Relaxed structures from a DFT study of interstitial Ar at the 90° Shockley partial in Si (Fd-3m)

They can include metastable forms and reference structures, such as a clean host or a free molecule. Learned potentials proposed many of the starting structures, and made any amorphous part.

The defect in the dipole's cell (ArSi576, charge +1), relaxed in r2SCAN:
577
Lattice="18.8433 -18.9121 -0.0004 21.0148 18.9121 -0.0003 0 0 15.3992" pbc="T T T"
Si 16.466 -12.985 0.04
Si 23.087 -12.997 0.047
Si 18.678 -12.21 0.037
Si 25.261 -12.16 0.04
Si 18.626 -9.853 -0.001
Si 11.955 -9.809 0.027
Si 7.474 -6.659 0.049
Si 9.702 -5.789 0.046
Si 31.734 -2.788 0.036
Si 30.797 5.875 0.036
Si 33.009 6.722 0.039
Si 26.262 9.046 -0.001
Si 28.498 9.855 0.029
Si 15.161 12.179 0.014
Si 21.755 12.203 0.03
Si 17.343 12.995 0.02
Si 23.971 12.99 0.042
Si 21.017 -16.156 0.095
Si 16.589 -15.345 0.07
Si 9.69 -3.374 0.068
Si 5.068 -2.755 0.104
Si 25.645 -0.628 0.104
Si 35.398 2.772 0.071
Si 8.649 2.894 0.131
Si 30.904 3.502 0.057
Si 4.351 3.563 0.1
Si 17.252 15.346 0.056
Si 23.871 15.351 0.082
Si 19.429 16.158 0.075
Si 31.473 -0.431 0.159
Si 37.988 -0.391 0.15
Si 2.491 0.398 0.179
Si 35.749 0.415 0.176
Si 4.744 -0.399 0.255
Si 9.09 0.617 0.534
Si 27.765 -0.625 1.194
Si 11.357 0.629 1.43
Si 28.447 -2.843 1.733
Si 15.73 -0.393 1.699
Si 30.72 -6.758 1.838
Si 13.137 -3.471 1.829
Si 15.434 -2.74 1.828
Si 22.255 -0.404 1.826
Si 17.99 0.393 1.769
Si 24.462 0.37 1.846
Si 18.283 2.742 1.824
Si 24.974 2.7 1.842
Si 11.777 2.911 1.786
Si 27.308 3.423 1.789
Si 20.521 3.541 1.841
Si 13.989 3.602 1.805
Si 14.051 5.943 1.842
Si 21.926 -9.872 1.926
Si 15.303 -9.818 1.93
Si 28.518 -9.794 1.867
Si 17.529 -9.05 1.922
Si 24.12 -9.08 1.919
Si 24.107 -6.75 1.888
Si 17.542 -6.69 1.884
Si 26.314 -6.025 1.876
Si 13.078 -5.851 1.882
Si 19.768 -5.914 1.881
Si 32.895 -5.934 1.921
Si 26.318 -3.721 1.854
Si 19.852 -3.555 1.851
Si 22.075 -2.764 1.851
Si 27.358 5.822 1.862
Si 20.635 5.901 1.874
Si 29.612 6.629 1.949
Si 16.259 6.707 1.866
Si 22.871 6.686 1.886
Si 9.688 6.801 1.863
Si 16.278 9.052 1.897
Si 22.903 9.052 1.918
Si 11.896 9.832 1.855
Si 25.133 9.838 1.926
Si 18.478 9.85 1.911
Si 18.44 12.206 1.944
Si 17.707 -16.147 2.01
Si 19.904 -15.36 2.013
Si 13.131 -12.966 1.975
Si 19.784 -13.006 1.971
Si 15.35 -12.183 1.964
Si 21.981 -12.22 1.967
Si 10.817 -9.021 1.955
Si 10.822 -6.619 1.96
Si 6.318 -5.892 1.978
Si 32.828 -3.588 1.952
Si 6.245 -3.52 2.016
Si 34.996 -2.779 1.984
Si 8.464 -2.652 2.029
Si 5.445 2.763 2.037
Si 34.293 3.589 2.007
Si 7.573 3.658 2.043
Si 7.51 5.99 1.972
Si 29.611 9.033 1.955
Si 25.108 12.21 1.961
Si 20.641 12.996 1.959
Si 20.535 15.354 1.997
Si 22.735 16.144 2.013
Si 1.422 -0.406 2.098
Si 34.678 -0.435 2.095
Si 39.033 0.405 2.084
Si 32.108 2.753 2.051
Si 32.435 0.329 2.208
Si 5.812 0.416 2.204
Ar 29.834 1.15 2.212
Si 8.09 -0.316 2.393
Si 12.368 -0.304 3.425
Si 27.558 0.323 3.481
Si 14.659 0.409 3.602
Si 29.608 -5.995 3.729
Si 29.574 -3.671 3.664
Si 12.016 -2.646 3.746
Si 19.014 -0.404 3.728
Si 14.995 2.753 3.723
Si 10.778 3.759 3.736
Si 25.221 -9.837 3.848
Si 20.84 -9.069 3.847
Si 27.423 -9.068 3.805
Si 27.413 -6.755 3.794
Si 14.186 -6.664 3.814
Si 20.847 -6.714 3.814
Si 16.436 -5.904 3.805
Si 23.054 -5.927 3.809
Si 23.117 -3.579 3.785
Si 16.523 -3.541 3.766
Si 18.776 -2.759 3.775
Si 25.322 -2.814 3.765
Si 25.408 -0.462 3.794
Si 21.245 0.405 3.762
Si 28.234 2.703 3.846
Si 21.597 2.75 3.769
Si 17.218 3.538 3.752
Si 23.869 3.529 3.768
Si 17.325 5.895 3.786
Si 23.977 5.895 3.807
Si 10.782 6.064 3.775
Si 19.542 6.692 3.802
Si 26.235 6.655 3.797
Si 12.998 6.751 3.77
Si 26.259 9.041 3.842
Si 12.994 9.075 3.78
Si 19.573 9.052 3.832
Si 21.789 9.84 3.846
Si 15.191 9.854 3.817
Si 15.151 12.195 3.844
Si 21.016 -16.16 3.946
Si 16.588 -15.348 3.936
Si 16.466 -12.988 3.896
Si 23.085 -13.002 3.899
Si 18.678 -12.209 3.892
Si 25.259 -12.168 3.893
Si 11.931 -9.839 3.881
Si 18.629 -9.85 3.853
Si 14.168 -9.043 3.851
Si 7.473 -6.66 3.898
Si 9.701 -5.789 3.897
Si 9.691 -3.375 3.918
Si 31.74 -2.883 3.904
Si 35.397 2.766 3.945
Si 30.718 3.433 3.944
Si 30.722 5.829 3.904
Si 32.961 6.679 3.896
Si 28.494 9.854 3.878
Si 21.755 12.202 3.879
Si 17.338 12.997 3.872
Si 23.971 12.989 3.89
Si 17.238 15.349 3.914
Si 23.873 15.349 3.93
Si 19.419 16.155 3.926
Si 5.069 -2.756 3.952
Si 37.945 -0.398 4.004
Si 2.493 0.395 4.029
Si 35.683 0.4 4.034
Si 8.653 2.894 3.98
Si 4.35 3.559 3.952
Si 4.747 -0.4 4.104
Si 31.338 -0.599 4.241
Si 9.095 0.617 4.383
Si 28.977 -0.595 5.113
Si 11.361 0.63 5.282
Si 28.614 -2.869 5.603
Si 15.714 -0.393 5.564
Si 17.965 0.397 5.647
Si 11.78 2.911 5.637
Si 28.521 -9.808 5.723
Si 30.712 -6.753 5.669
Si 17.539 -6.696 5.737
Si 24.149 -6.705 5.732
Si 13.074 -5.853 5.734
Si 19.767 -5.912 5.735
Si 26.355 -5.934 5.707
Si 19.857 -3.553 5.707
Si 26.406 -3.596 5.676
Si 13.133 -3.473 5.682
Si 22.083 -2.753 5.71
Si 15.427 -2.74 5.685
Si 22.285 -0.397 5.7
Si 24.502 0.411 5.727
Si 18.278 2.745 5.68
Si 24.907 2.749 5.729
Si 20.517 3.546 5.7
Si 13.993 3.602 5.657
Si 14.053 5.942 5.691
Si 20.632 5.905 5.727
Si 16.261 6.707 5.712
Si 22.868 6.688 5.738
Si 9.691 6.791 5.716
Si 16.278 9.054 5.738
Si 11.893 9.835 5.695
Si 13.098 -13.013 5.822
Si 19.793 -12.998 5.821
Si 15.324 -12.209 5.812
Si 21.99 -12.206 5.817
Si 21.943 -9.852 5.776
Si 15.289 -9.838 5.78
Si 17.519 -9.059 5.772
Si 10.811 -9.022 5.808
Si 24.139 -9.048 5.767
Si 10.82 -6.62 5.812
Si 32.903 -5.975 5.781
Si 6.317 -5.892 5.828
Si 32.831 -3.645 5.823
Si 34.97 -2.76 5.836
Si 27.184 3.54 5.758
Si 34.193 3.527 5.846
Si 27.318 5.902 5.755
Si 7.511 5.985 5.823
Si 29.589 6.643 5.816
Si 29.604 9.042 5.811
Si 22.901 9.052 5.768
Si 18.479 9.846 5.761
Si 25.133 9.834 5.774
Si 18.439 12.202 5.792
Si 25.108 12.207 5.809
Si 20.641 12.992 5.808
Si 20.535 15.35 5.844
Si 17.717 -16.145 5.864
Si 19.912 -15.354 5.865
Si 6.245 -3.521 5.865
Si 8.464 -2.653 5.878
Si 1.419 -0.41 5.94
Si 39.027 0.404 5.921
Si 31.963 2.675 5.861
Si 5.447 2.76 5.886
Si 7.574 3.655 5.892
Si 22.735 16.141 5.861
Si 34.603 -0.41 5.98
Si 32.309 0.32 6.133
Si 5.816 0.414 6.051
Si 8.092 -0.317 6.24
Si 28.018 0.318 7.191
Si 12.367 -0.303 7.283
Si 29.634 -3.731 7.546
Si 25.73 -0.403 7.518
Si 14.656 0.412 7.468
Si 27.422 -9.052 7.646
Si 27.418 -6.733 7.63
Si 29.632 -6.037 7.599
Si 16.527 -3.54 7.618
Si 23.182 -3.539 7.622
Si 18.782 -2.756 7.628
Si 25.404 -2.748 7.596
Si 12.014 -2.645 7.598
Si 19.031 -0.402 7.588
Si 21.269 0.408 7.629
Si 28.387 2.653 7.592
Si 14.996 2.757 7.579
Si 21.582 2.757 7.638
Si 17.221 3.541 7.611
Si 10.776 3.756 7.588
Si 17.325 5.9 7.64
Si 10.782 6.059 7.629
Si 12.996 6.753 7.616
Si 12.993 9.077 7.625
Si 16.464 -12.988 7.74
Si 23.09 -12.997 7.747
Si 18.678 -12.203 7.738
Si 25.262 -12.163 7.741
Si 11.927 -9.848 7.729
Si 18.636 -9.843 7.7
Si 25.226 -9.83 7.695
Si 20.85 -9.053 7.694
Si 14.164 -9.048 7.699
Si 14.186 -6.668 7.663
Si 20.873 -6.695 7.659
Si 16.436 -5.904 7.656
Si 23.086 -5.895 7.652
Si 9.7 -5.787 7.748
Si 23.838 3.551 7.659
Si 30.72 5.8 7.74
Si 23.965 5.912 7.673
Si 19.545 6.69 7.659
Si 26.214 6.698 7.683
Si 32.953 6.666 7.741
Si 19.573 9.05 7.685
Si 26.249 9.07 7.711
Si 15.197 9.834 7.668
Si 21.791 9.834 7.701
Si 28.491 9.863 7.735
Si 15.163 12.165 7.698
Si 21.756 12.197 7.73
Si 17.339 12.998 7.717
Si 23.972 12.983 7.741
Si 21.025 -16.158 7.793
Si 16.571 -15.349 7.773
Si 7.471 -6.654 7.751
Si 9.689 -3.373 7.77
Si 31.77 -2.888 7.77
Si 5.069 -2.757 7.801
Si 37.956 -0.398 7.845
Si 35.373 2.759 7.776
Si 8.651 2.893 7.83
Si 30.728 3.385 7.75
Si 4.356 3.562 7.8
Si 23.873 15.345 7.779
Si 17.237 15.353 7.753
Si 19.419 16.154 7.77
Si 4.751 -0.401 7.948
Si 2.501 0.397 7.866
Si 35.698 0.4 7.876
Si 31.327 -0.606 8.132
Si 9.088 0.617 8.234
Si 29.058 -0.602 9.052
Si 11.351 0.63 9.133
Si 15.732 -0.393 9.421
Si 30.729 -6.776 9.537
Si 26.432 -3.586 9.519
Si 13.134 -3.472 9.531
Si 19.887 -3.542 9.548
Si 28.645 -2.882 9.455
Si 15.43 -2.738 9.534
Si 22.124 -2.74 9.545
Si 22.421 -0.392 9.511
Si 17.994 0.395 9.511
Si 24.694 0.397 9.491
Si 18.282 2.745 9.542
Si 11.776 2.91 9.489
Si 27.284 3.485 9.533
Si 13.986 3.609 9.507
Si 14.048 5.951 9.543
Si 15.296 -9.834 9.626
Si 21.949 -9.845 9.622
Si 28.519 -9.797 9.568
Si 17.526 -9.053 9.619
Si 24.144 -9.04 9.614
Si 17.552 -6.689 9.583
Si 24.161 -6.695 9.578
Si 32.919 -5.993 9.628
Si 13.075 -5.852 9.582
Si 19.784 -5.902 9.579
Si 26.367 -5.925 9.552
Si 24.983 2.743 9.557
Si 20.522 3.54 9.574
Si 20.635 5.901 9.589
Si 27.346 5.864 9.584
Si 16.258 6.709 9.567
Si 22.872 6.682 9.612
Si 9.688 6.799 9.563
Si 22.902 9.049 9.631
Si 16.277 9.053 9.597
Si 11.9 9.82 9.554
Si 18.478 9.849 9.61
Si 25.13 9.842 9.644
Si 18.439 12.204 9.639
Si 17.718 -16.142 9.699
Si 19.913 -15.35 9.706
Si 13.103 -13.01 9.666
Si 19.797 -12.993 9.666
Si 15.329 -12.205 9.658
Si 21.994 -12.2 9.664
Si 10.814 -9.022 9.655
Si 10.821 -6.62 9.66
Si 6.315 -5.889 9.681
Si 32.869 -3.668 9.669
Si 6.243 -3.519 9.716
Si 34.995 -2.765 9.69
Si 8.461 -2.652 9.729
Si 39.058 0.41 9.749
Si 31.977 2.667 9.695
Si 5.448 2.762 9.735
Si 34.2 3.531 9.688
Si 7.574 3.657 9.742
Si 7.511 5.988 9.672
Si 29.603 6.635 9.654
Si 29.61 9.038 9.656
Si 25.105 12.212 9.669
Si 20.641 12.992 9.656
Si 20.535 15.349 9.69
Si 22.736 16.141 9.707
Si 1.438 -0.407 9.779
Si 34.654 -0.411 9.825
Si 5.81 0.415 9.901
Si 32.378 0.323 9.962
Si 8.087 -0.316 10.092
Si 12.358 -0.304 11.127
Si 28.091 0.336 11.086
Si 14.645 0.413 11.306
Si 29.65 -3.732 11.407
Si 25.424 -2.745 11.442
Si 12.012 -2.645 11.446
Si 19.112 -0.404 11.431
Si 25.807 -0.407 11.386
Si 28.434 2.668 11.433
Si 14.988 2.758 11.426
Si 10.774 3.76 11.437
Si 18.643 -9.837 11.547
Si 25.226 -9.828 11.542
Si 14.172 -9.041 11.546
Si 20.857 -9.048 11.542
Si 27.421 -9.046 11.496
Si 14.192 -6.662 11.509
Si 20.881 -6.689 11.507
Si 27.419 -6.726 11.482
Si 29.637 -6.038 11.453
Si 16.444 -5.899 11.5
Si 23.095 -5.889 11.499
Si 16.538 -3.535 11.46
Si 23.197 -3.532 11.468
Si 18.799 -2.752 11.466
Si 21.398 0.386 11.473
Si 21.638 2.742 11.489
Si 17.211 3.544 11.459
Si 23.915 3.503 11.518
Si 17.321 5.901 11.491
Si 23.994 5.877 11.531
Si 10.78 6.064 11.477
Si 19.538 6.696 11.508
Si 26.248 6.651 11.532
Si 12.994 6.757 11.474
Si 12.992 9.081 11.49
Si 19.57 9.055 11.535
Si 15.195 9.842 11.527
Si 21.02 -16.156 11.64
Si 16.591 -15.338 11.615
Si 16.475 -12.979 11.585
Si 23.089 -12.996 11.595
Si 18.687 -12.197 11.584
Si 25.261 -12.161 11.589
Si 11.935 -9.84 11.576
Si 7.472 -6.657 11.599
Si 9.7 -5.788 11.596
Si 9.688 -3.374 11.618
Si 31.807 -2.92 11.605
Si 35.401 2.771 11.612
Si 30.765 3.4 11.591
Si 4.353 3.563 11.648
Si 30.737 5.811 11.584
Si 32.967 6.676 11.587
Si 26.264 9.039 11.559
Si 21.787 9.842 11.552
Si 28.497 9.857 11.581
Si 15.163 12.176 11.563
Si 21.754 12.204 11.581
Si 17.344 12.994 11.569
Si 23.969 12.993 11.595
Si 17.248 15.345 11.608
Si 23.871 15.352 11.63
Si 19.429 16.153 11.621
Si 5.068 -2.754 11.652
Si 38.012 -0.393 11.674
Si 2.494 0.398 11.72
Si 35.786 0.418 11.687
Si 8.65 2.895 11.681
Si 4.746 -0.399 11.801
Si 31.45 -0.631 11.932
Si 9.086 0.617 12.084
Si 29.228 -0.624 12.85
Si 11.351 0.63 12.982
Si 15.728 -0.391 13.246
Si 28.639 -2.862 13.303
Si 17.988 0.395 13.317
Si 11.773 2.911 13.338
Si 28.518 -9.795 13.417
Si 17.553 -6.685 13.429
Si 24.158 -6.696 13.429
Si 30.718 -6.749 13.408
Si 19.783 -5.903 13.425
Si 26.365 -5.913 13.404
Si 13.08 -5.849 13.429
Si 26.415 -3.57 13.385
Si 13.138 -3.47 13.377
Si 19.884 -3.541 13.39
Si 15.434 -2.737 13.376
Si 22.122 -2.75 13.391
Si 22.515 -0.409 13.401
Si 24.859 0.336 13.445
Si 18.285 2.744 13.375
Si 25.051 2.701 13.448
Si 27.358 3.44 13.408
Si 20.525 3.542 13.396
Si 13.985 3.605 13.357
Si 14.049 5.945 13.394
Si 20.636 5.903 13.427
Si 16.256 6.709 13.418
Si 22.874 6.684 13.443
Si 9.688 6.801 13.412
Si 16.277 9.054 13.45
Si 11.894 9.839 13.414
Si 13.127 -12.986 13.513
Si 19.795 -12.994 13.517
Si 15.347 -12.19 13.504
Si 21.993 -12.202 13.513
Si 15.304 -9.822 13.474
Si 21.947 -9.847 13.472
Si 10.821 -9.016 13.503
Si 17.531 -9.048 13.466
Si 24.144 -9.04 13.462
Si 10.824 -6.615 13.507
Si 32.912 -5.971 13.494
Si 6.317 -5.891 13.529
Si 32.85 -3.641 13.55
Si 34.997 -2.768 13.538
Si 32.042 2.705 13.52
Si 34.247 3.559 13.526
Si 27.377 5.835 13.453
Si 7.51 5.989 13.521
Si 29.626 6.641 13.506
Si 29.618 9.041 13.504
Si 22.903 9.05 13.471
Si 18.478 9.849 13.462
Si 25.134 9.837 13.481
Si 18.442 12.203 13.492
Si 25.107 12.21 13.513
Si 20.641 12.996 13.509
Si 20.539 15.354 13.544
Si 17.718 -16.14 13.55
Si 19.913 -15.351 13.557
Si 6.242 -3.519 13.566
Si 8.461 -2.652 13.579
Si 1.43 -0.404 13.64
Si 34.782 -0.402 13.622
Si 39.047 0.411 13.616
Si 5.444 2.763 13.585
Si 7.572 3.658 13.592
Si 22.738 16.146 13.561
Si 32.578 0.377 13.686
Si 5.808 0.416 13.753
Si 8.085 -0.316 13.943
Si 12.367 -0.304 14.973
Si 29.232 0.328 14.991
Si 14.658 0.41 15.148
Si 19.058 -0.403 15.242
Si 27.423 -9.043 15.343
Si 27.415 -6.722 15.333
Si 29.621 -5.983 15.321
Si 16.448 -5.893 15.349
Si 29.598 -3.658 15.283
Si 23.089 -3.625 15.325
Si 16.537 -3.532 15.307
Si 25.289 -2.911 15.332
Si 18.793 -2.753 15.31
Si 12.016 -2.646 15.294
Si 21.31 0.398 15.257
Si 21.612 2.748 15.315
Si 28.65 2.678 15.263
Si 14.995 2.754 15.272
Si 17.218 3.54 15.301
Si 23.883 3.522 15.33
Si 10.773 3.76 15.287
Si 17.324 5.898 15.337
Si 10.779 6.065 15.326
Si 12.995 6.752 15.321
Si 12.994 9.075 15.335
Si 25.225 -9.826 15.393
Si 20.836 -9.078 15.393
Si 14.187 -9.023 15.397
Si 20.84 -6.729 15.357
Si 14.199 -6.65 15.359
Si 23.045 -5.958 15.353
Si 23.985 5.89 15.362
Si 19.541 6.693 15.352
Si 26.24 6.662 15.362
Si 19.572 9.053 15.383
Si 15.194 9.843 15.378
Si 21.789 9.841 15.397
